Calculated properties

PET-MAD-S 1.6 (machine-learned potential) predicts that Be₄Te₃Se (Amm2, #38) has an excess enthalpy over a mechanical mixture of P42/mnm BeSe and P42/mnm BeTe of 25.49 meV/atom.